Within TM, MnGe2 in P4/mmm, #123 (alternating spin-up and spin-down (110) planes) is found to have a density of electronic states g(E) within roughly 0.4 eV on either side of the Fermi level of 0.799 states/eV per atom and a largest local spin magnetic moment μ_spin of 0.722 μ_B.